Computed values

| formula | symmetry | method | computed min. direct gap [eV] | hole effective mass (harmonic mean over directions) [m_e] |
|---|---|---|---|---|
| ScLu2AlO6 | C2/m | HSE | 5.556 | 1.159 |